First-principles data

the triply charged cation [Hf(OH)(H$_2$O)$_7$]³⁺ in water (snub disphenoid, spin singlet) was studied in ωB97M-V/SMD//B3LYP-D4 with 12 explicit outer waters, where its average combined charge of the outer solvating waters in the intrinsic atomic orbital scheme equals 0.89 e.

the gas-phase dissociative ionization e⁻ + InCl2(NH3) → InCl2⁺ + NH3 + 2 e⁻ was studied in r2SCAN-D4//ωB97X-D3(BJ) (remark: not checked against measurements), where its 0 K thermochemical limit for the reaction equals 9.15 eV.

Within TASK, O vacancy with added H near the amorphous Al$_2$O$_3$/amorphous InGa$_3$Zn$_2$O$_8$ interface (5.2 angstroms inside the Al$_2$O$_3$ (amorphous) from interface 1) (remark: one site in one model; one charge is only metastable; the passivant doesn't stay bonded at the defect; the same calculation in HSE06 missed its lab check) is found to have a (+3/+2) charge transition level above the VBM of amorphous InGa$_3$Zn$_2$O$_8$ of 3.23 eV and a (+2/+1) charge transition level above the VBM of amorphous InGa$_3$Zn$_2$O$_8$ of -0.20 eV.

Within rev-vdW-DF2//r2SCAN+rVV10, the reaction SiH3CH3(g) + H* → SiH2CH3* + H2(g) (exchange with a surface group; the two bonds swap partners) at a surface Ge atom next to Si on H-covered Si(001)-2×1 (2.36 nm² cell) (remark: not checked against measurements; a state may be no true minimum) is found to have a reaction energy from isolated reactants to adsorbed products (before desorption) of -0.44 eV and a desorption energy of the gaseous byproduct of 0.03 eV.

an Y_Hf + V_O complex at the (010)-plane 180° domain wall in Pca2₁ orthorhombic HfO$_2$ (X$_2$^- mode changes sign across the DW, polar layers unshifted (locally Pbca), q = +1, pair at (0, 0, 0) and (0.25, -0.25, -0.25) in the nonpolar reference cell, O_3c site, 1 pair/53 Å² of DW, DW motion by O shifts across the cation plane) was studied in HSE06 on r2SCAN+rVV10 geometries (remark: not checked against measurements; the defect partly reverses its neighbours; the defect changes its form as the wall passes; a layer can be half reversed, so the wall's places are only nominal; a lower path may be missing; uncorrected for its images' field, which can attract the wall), where its barrier to the wall stepping through the defect in the more favorable direction equals 1.220 eV, its barrier to the wall stepping through the defect in the less favorable direction equals 1.377 eV, its largest overall uphill energy for the domain wall to get past the defect, easier of the two directions equals 1.414 eV and its overall DW propagation barrier across the defect site (harder direction) equals 1.513 eV.

In–O bond cleavage in In(OH)F(H$_2$O)-OIn(OH)$_2$(H$_2$O) (a cluster model of In$_2$O$_3$) by HF in aqueous solution (3 additional explicit water molecules, 1 M etchant, pathway in which the metal first binds the incoming group) was studied in PBE0-D3(BJ)/SMD//B3LYP-D4 (remark: this method missed its lab check; includes the metal's uptake of water; the metal may hold too few waters; forms with a further bridge, which can be much lower, were left out), where its Gibbs free energy of the reactant complex relative to the separated reactants at 25 °C equals -56.5 kJ/mol, its ΔG$_{TS1}$ relative to the sum of the isolated reactants (In–F bond making, T = 25 °C) equals -32.3 kJ/mol, its Gibbs free energy of the intermediate (bond intact, new non-water ligand on the metal) relative to the separated reactants at 25 °C equals -78.2 kJ/mol, its Gibbs energy of the In–O cleavage transition state (TS2) at 25 °C measured from the reactants at infinite separation equals -41.0 kJ/mol and its ΔG$_{PC}$ relative to isolated reactants (T = 25 °C) equals -49.9 kJ/mol.

the abstraction reaction SnCl$_4$ + CH$_3$ → SnCl$_3$ + CH$_3$Cl in the gas phase was studied in PBE0-D3(BJ)//ωB97X-D3(BJ) (remark: the same calculation in ωB97M-V missed its lab check on activation energies), where its activation enthalpy at 298 K relative to the separated reactants on the doublet surface equals 28.7 kJ/mol.

Within GGA-PBEsol, polar orthorhombic (Pca21) Hf0.5Zr0.5O2 with Ta on 3.12% of the cation sites and N on 1.56% of the anion sites (stress-free, one quasi-random Zr16Hf15TaO63N cell, uniform polarization reversal through the tetragonal structure) (remark: the same calculation in r2SCAN+rVV10 missed its lab check; real films switch at far lower fields) is found to have an intrinsic coercive field from max. dE/dP along the path, forward switching of 13.5 MV/cm and an intrinsic coercive field for backward switching, from the steepest slope of the energy path of 14.5 MV/cm.

Within r2SCAN+rVV10, a surface Al atom (bonded to 3 O and F; 1.7 Å below the adsorbate-free surface's top heavy atom) beside reacted InMe3 (split into C2H6In (on F) and CH3 (on Al)) on non-crystalline Al$_2$O$_3$ carrying 7.2 fluorine atoms per nm² of surface (surface coverage 0.90 nm⁻²) (remark: one small patch, and a learned potential made the glass; the surface is metastable, as it has a lower form; other products may be lower) is found to have a shortest Al–O bond length of 1.69 Å, a longest Al–O bond of 1.83 Å and a d(Al–F) of 1.73 Å.

an Al-N3 dangling bond near the polar Al$_{0.25}$Ga$_{0.75}$N/Si$_3$N$_4$ interfaces (0.7 Å into the Al0.25Ga0.75N from interface 1, the metal face, (0001), of Al0.25Ga0.75N against Si3N4, Fermi level at the VBM of Al0.25Ga0.75N, against H2 molecules) was studied in HSE06 hybrid DFT (remark: one site in one model; not checked against measurements), where its E$_{form}$(q = +1) with respect to the H-passivated site equals -1.86 eV, its E$_{form}$(q = 0) with respect to the H-passivated site equals 1.34 eV and its E$_{form}$(q = -1) with respect to the H-passivated site equals 5.34 eV.

Ga(OH)⁺ formation from gaseous GaCl(OH)⁺ by neutral loss of Cl was studied in ωB97M-V//ωB97X-D3(BJ) (remark: not checked against measurements), where its dissociation energy (T = 0 K) equals 3.75 eV.

Within dielectric-dependent r2SCAN hybrid on r2SCAN geometries, the undissociated basal screw dislocation in hexagonal zinc oxide (space group P6$_3$mc) (Burgers vector 1/3⟨11-20⟩, line along ⟨11-20⟩, core structure: shuffle set, in the middle of a six-membered ring, dipole array with cores 16 Å apart) (remark: the same calculation in HSE06 missed its lab check) is found to have an energy of the highest occupied state above the bulk valence band maximum, for a bulk band gap of 3.36 eV of 0.02 eV and a lowest unoccupied level relative to the bulk VBM (bulk band gap 3.36 eV) of 3.28 eV.